Calculated properties

crystal	space group	system	theory	remark	result
MgRh2Zn2	P4/mbm	(100) surface, 13.8 Å film	HSE06	doubtful: it includes the strain energy of another functional's geometry	E_surf 1.46 J/m^2
IrCoNi4Al6	Fmm2	gallium-for-aluminum substitution (next to 6 Al, 2 Co, 2 Ir and 4 Ni), 1 in 12	r2SCAN+SOC	-	density of states within about 0.4 eV of the Fermi energy 0.473 states/eV per atom
Ba2AuInO4	P4/mmm	neutral Au vacancy, 32-atom cell, from the pure elements	MACE-MPA-0 (machine-learned potential)	-	defect formation energy 1.06 eV
Fe3B2	P4/mbm	Ni substituting for Fe (4-fold site), 1 in 24	PBEsol+DMFT	-	largest local d moment surviving at long times in the paramagnet 1.450 Bohr magnetons; maximum instantaneous local moment of a d shell 2.176 Bohr magnetons
eta-Ti3N2	R-3m	-	HSE06	-	density of states within about 0.4 eV of the Fermi energy 0.311 states/eV per atom
CaY2ZrP4	P2/m	-	HSEsol	-	density of states within about 0.4 eV of the Fermi energy 0.104 states/eV per atom
KPF6	R-3	(11-20) surface, 3.7 Å film	PBEsol	-	ionization energy 8.95 eV
Ba2InGa3Ge4	P-4m2	zinc-for-indium substitution, 1 in 4	PET-MAD-S 1.6 (machine-learned potential)	-	energy of substitution -0.35 eV